Crystal	Case	Method	Remark	Result
P-substituted SiGe (F-43m, Ge-site dopant fraction 6.25%, dopant concentration 1.5×10²¹ cm⁻³)	ordered alloy supercell, periodic charge-neutral doping, pristine r2SCAN lattice constants	r²SCAN	not checked against measurements; rough, as the carriers share unlike valleys	mean linear lattice strain if the cell were freed -0.355 %; linear lattice strain per dopant density -2.42 Å³; calculated change in the band gap from the dopants' lattice strain alone -0.016 eV
amorphous In-Ga-Zn oxide (In:Ga:Zn = 1:1:2)	Zn atom (bonded to 4 O; 4.00 Å from the defect) at an O vacancy (charge 0; the missing O was bonded to 1 Ga and 3 Zn; nearest metals Ga at 1.4 Å, Zn at 1.7 Å, Zn at 2.0 Å, Zn at 2.2 Å and In at 2.9 Å)	LAK on r2SCAN geometries	such values missed their lab check; a learned potential made the glass	quadrupole coupling C_Q of ⁶⁷Zn 22.3 MHz
amorphous InGaZnO4 of low density (5.53 g/cm³)	O atom (neighbours Ga at 1.77 Å (which has 4 O), Zn at 1.91 Å (4 O), Zn at 1.94 Å (5 O)), defect-free, quenched sample 2, 1 eV broadening, energy scale calibrated to ZnO's measured peak	r2SCAN with half a core hole	not checked against measurements; a learned potential made the glass	peak cross-section of the O K-edge absorption (the only peak) 1.27 Mb
methylated amorphous SiO2 (a model of SiOCH), with 2.8 Si-CH3 and 1.4 OH per nm²	H2 adsorbed on a full inhibitor layer of bis(dimethylamino)dimethylsilane (bound by SiMe2(NMe2)2 + H* → SiC4H12N* + C2H7N; 0.7 per nm²), 1.45 nm² cell	rev-vdW-DF2//r2SCAN+rVV10	r2SCAN+rVV10 missed its lab check on layers' densities and losses; one patch of a glass that a learned potential made; the slab may have a lower form	molecular adsorption energy (negative if bound) -0.06 eV
niobium and nitrogen co-doped monoclinic Hf0.5Zr0.5O2 (P21/c) with cation-site and anion-site dopant fractions of 12.5% and 6.25% respectively	stress-free, Hf14Zr14Nb4O60N4 SQS supercell, one configuration	DFT-LDA	not checked against measurements	shortest edge of the pseudocubic cell 5.052 Å; middle edge of the pseudocubic cell 5.136 Å; longest edge of the pseudocubic cell 5.229 Å
gas-phase dissociation AuMe(NH3)⁺ → Au(NH3)⁺ + CH3	-	ωB97M-V//ωB97X-D3(BJ)	not checked against measurements	dissociation energy at 0 K 1.69 eV
bare monoclinic HfO2(-111)	reaction HfCl3* → HfCl2* + Cl* (further dissociation; following HfCl4 → HfCl3* + Cl*; the grafted Hf is bonded to two O of the surface), 1.31 nm² cell	RPBE//r2SCAN+rVV10	not checked against measurements; the initial surface has a lower form	reaction energy 0.70 eV; reaction energy (to the product, at the best site found) 0.26 eV
Ti(CH3)2Cp2 adsorbed on Si-terminated C54-TiSi2(111) precovered with 17.6 Ti per nm²	lateral cell area: 1.82 nm²	rev-vdW-DF2	the program warned about an electronic state; it may split as it lands	shortest bond from adsorbate Ti to surface Ti 3.15 Å; shortest bond from adsorbate C to surface Ti 2.18 Å; shortest bond from adsorbate H to surface Ti 1.98 Å; longest Ti-C bond length within the adsorbate 2.55 Å; longest C-H bond length within the adsorbate 1.20 Å; longest C-C bond length within the adsorbate 1.53 Å